Simulation summary

| Formula | Case | Theory | Remark | Result |
|---|---|---|---|---|
| near-interface V_O plus N for Al$_{2}$O$_{3}$ on As-terminated In$_{0.5}$Ga$_{0.5}$As(001) | a-Al$_{2}$O$_{3}$, 1.0 Å from interface 1 = upper As-terminated In$_{0.5}$Ga$_{0.5}$As(001) surface in contact with Al$_{2}$O$_{3}$ | DFT-HSE06 | one site in one model; includes a wider rearrangement of the stack; not checked against measurements | binding energy of N relative to a free N atom (positive if bound), charge state 0 before and after binding 5.18 eV; E$_{bind}$(N) (relative to the isolated atom, ε$_{F}$ at the VBM of In$_{0.5}$Ga$_{0.5}$As, positive if exothermic) 5.77 eV; nitrogen binding energy referenced to the isolated atom (Fermi energy at the center of the In$_{0.5}$Ga$_{0.5}$As bandgap, positive if favorable) 6.03 eV; energy cost of removing the bound N as a free atom with E$_{F}$ at the conduction band edge of In$_{0.5}$Ga$_{0.5}$As 6.29 eV |
| defect complex of an oxygen vacancy and an added nitrogen atom near the a-La$_{2}$O$_{3}$/a-SiO$_{2}$ heterointerface | in the amorphous La$_{2}$O$_{3}$, 0.5 Å away from interface 1 | DFT-r2SCAN | one site in one model; not checked against measurements | binding energy of N relative to a free N atom (positive if bound), charge state +1 before and after binding 4.97 eV; binding energy of N relative to a free N atom (positive if bound), charge state 0 before and after binding 5.07 eV; E$_{bind}$ of N (isolated-atom reference, positive = stable against loss of the atom), E$_{F}$ at mid-gap of amorphous La$_{2}$O$_{3}$ 5.90 eV; E$_{b}$(N) at E$_{F}$ = E$_{C}$ of a-La$_{2}$O$_{3}$ (vs. free N atom, E$_{b}$ > 0 means bound) 7.77 eV |